S₄Se₄TaW₃ (Cm) by MS2 (remark: doubtful: it includes the strain energy of another functional's geometry) → enthalpy of formation -0.7 eV/atom
InRu₄Sc₅ (P4/mmm) by r2SCAN+SOC → enthalpy of formation -0.6 eV/atom
Al₃LaS₆ (R3) by HSE06 → enthalpy of formation -1.4 eV/atom
ordered HgSe₀.₅S₀.₅ (P2₁/m) by PET-OMat-S+D3(BJ) (machine-learned potential) → enthalpy of formation -0.2 eV/atom
HNa₂PZn (P2₁/m) by LDA (remark: doubtful: it includes the strain energy of another functional's geometry) → enthalpy of formation -0.4 eV/atom
CdSSe₂Zn₂ (I4̄m2) by LDA (remark: doubtful: it includes the strain energy of another functional's geometry) → enthalpy of formation -0.6 eV/atom
lanthanum diselenide (Immm) by HSE06 (remark: doubtful: it includes the strain energy of another functional's geometry) → enthalpy of formation -1.9 eV/atom
AgAl₃CuSc (P6₃/mmc) by PBEsol → enthalpy of formation -0.3 eV/atom
CaCuO₆RuSr (R3) by SevenNet-l3i5 (machine-learned potential) → enthalpy of formation -1.6 eV/atom
Au₄CdSe₈Si₂Zn (Pm) by r2SCAN → enthalpy of formation -0.3 eV/atom
TaSn3SSe7 (Pm) by r2SCAN+D3(BJ) → enthalpy of formation -0.6 eV/atom
MgNiY₂ (P4/mmm) by LDA (remark: doubtful: it includes the strain energy of another functional's geometry) → enthalpy of formation -0.2 eV/atom
MnPSe₄ (C2/m), isolated sheet, 1L by HSE06 (remark: doubtful: it includes the strain energy of another functional's geometry) → enthalpy of formation -0.2 eV/atom
AgNaS₄SnZn (I4̄) by MACE-MPA-0+D3(BJ) (machine-learned potential) → enthalpy of formation -0.7 eV/atom
IrLi₄O₅ (I4/m) by MACE-MPA-0 (machine-learned potential) → enthalpy of formation -1.6 eV/atom
Ni5GaSe2 (I4/mmm) by rVV10 → enthalpy of formation -0.3 eV/atom
V6IrAu (Pm-3) by PET-OMat-S (machine-learned potential) → enthalpy of formation -0.3 eV/atom
BrCdF₂Tl (P4mm) by LDA (remark: doubtful: it includes the strain energy of another functional's geometry) → enthalpy of formation -1.7 eV/atom
SnGeSe2 (P21/m) by r2SCAN+rVV10 → enthalpy of formation -0.3 eV/atom
Sb₆SeTe₈ (C2/m) by PBEsol+D3(BJ) (remark: doubtful: it includes the strain energy of another functional's geometry) → enthalpy of formation -0.1 eV/atom
IrPZr (Pnma) by PET-OMat-S (machine-learned potential) → enthalpy of formation -1.2 eV/atom
AsAuSn (P3m1) by r2SCAN → enthalpy of formation 0.0 eV/atom
H₃Nb₂Se₆Ta (Cm) by optB88-vdW → enthalpy of formation -0.8 eV/atom
Ag2Au6Sn (Imm2) by PBEsol+D3(BJ) (remark: doubtful: it includes the strain energy of another functional's geometry) → enthalpy of formation 0.0 eV/atom
Ca₂MgSe₃ (Immm) by vdW-DF3-opt1 (remark: doubtful: it includes the strain energy of another functional's geometry) → enthalpy of formation -1.8 eV/atom
rubidium pentafluoroantimonate (Cmcm) by r2SCAN → enthalpy of formation -2.8 eV/atom
MoS₂Se₂W (Pmc2₁), isolated sheet, 1L by r2SCAN+D3(BJ) → enthalpy of formation -0.8 eV/atom
MgRu₂V (P4/mmm) by r2SCAN+rVV10 (remark: doubtful: it includes the strain energy of another functional's geometry) → enthalpy of formation -0.3 eV/atom
KO₅RuSr₂ (Immm) by HSE06 (remark: not the ground state; doubtful: it includes the strain energy of another functional's geometry) → enthalpy of formation -2.0 eV/atom
AgAuCu₂ (Pmmm) by r2SCAN → enthalpy of formation 0.0 eV/atom
Si₄TaTi₃V₄ (I4mm) by PBEsol → enthalpy of formation -0.7 eV/atom
ordered InP₀.₅As₀.₅ (Pca2₁) by PBEsol → enthalpy of formation -0.1 eV/atom